Calculated properties

pristine MgO(100), C atom (bonded to H and 2 O, and to O of the surface) of intact adsorbed HCOOH, coverage = 0.71/nm2 by PBEsol ΔSCF on r2SCAN+rVV10 geometries (remark: at best metastable, as a reacted form is lower) => binding energy E_b of the carbon 1s level with respect to the vacuum level of the surface without adsorbates (calibrated to one measured line) 293.12 eV
bare W(110), tricarbonyl(trimethylenemethane)ruthenium adsorbed on a full inhibitor layer of acetic acid (bound by AcOH → C2H3O2* + ½ H2; 7.4 per nm²), less one molecule per cell,, 1.48 nm² cell by r2SCAN+rVV10 (remark: not checked against measurements) => adsorption energy for molecular (undissociated) adsorption, negative if favorable -0.34 eV
gaseous (3-aminopropyl)triethoxysilane (APTES), C atom (bonded to 2 H, C and Si), free molecule by r2SCAN on r2SCAN+rVV10 geometries => Bader effective charge of carbon in the ground state -0.68 e, q_Bader(C) with the core hole (hole charge included) -1.40 e
the aqueous oxidation of the Ge-Si bond of GeH(SiH3)F-SiH3 (a cluster model of SiGe) by H2O2, 3 further explicit waters, etchant at 1 mol/L, multistep oxidation by ωB97M-V/C-PCM//B3LYP-D4 (remark: this method missed its lab check; in ωB97M-V/SMD it lies below a neighboring minimum, so is no barrier from that side) => G(TS1) − ΣG(isolated reactants) at 25 °C (Si–O bond formation and 2 H transfers) 80.8 kJ mol⁻¹
cubic diamond (C), Sb_C center, 1 × 10²⁰ cm⁻³ neutral defects, each with 1 unpaired spin by PBEsol (partly with r2SCAN force constants) + T-matrix and Boltzmann transport (remark: the same calculation in r2SCAN missed its lab check; leaves out scattering by the defect's spin or reorientation; rough, as its electronic state depends on the k-points; the force constants are rough; sensitive to a small gap between the defect's levels) => thermal conductivity (lattice part, 200 K) 607 W/mK, thermal conductivity (lattice part, 400 K) 416 W/mK, thermal conductivity (lattice part, 600 K) 378 W/mK
surface reaction CHC(ads) + O(ads) → C2(ads) + OH(ads) on Ir(211) by r2SCAN+rVV10//rev-vdW-DF2 (remark: not checked against measurements) => energy change of the surface reaction, each species adsorbed on its own 0.41 eV
a-InGaZnO₄ obtained at a quenching rate of 3 K ps⁻¹, In atom (bonded to 5 O; 3.62 Å from the defect) at an O vacancy (charge +2; the missing O was bonded to 1 Ga and 2 Zn; nearest metals Ga at 2.0 Å, Zn at 2.1 Å, Zn at 2.7 Å, Ga at 3.1 Å and Ga at 3.1 Å) by HSE06 on r2SCAN geometries (remark: such values missed their lab check, which had only other elements; a learned potential made the glass; the structure isn't a minimum in HSE06; includes a lasting rearrangement of the glass) => C_Q(¹¹⁵In) -303 MHz
gas-phase reaction SiF3N(CH3)2 → SiF3NCH3 + CH3 by PBE0-D3(BJ) => reaction enthalpy at 298 K 362.8 kJ mol⁻¹, ΔS_rxn (298 K, 1 bar) 182 J/(mol K)